Mg2Ni3Ga [P63/mmc] by r²SCAN → formation energy -0.33 eV/atom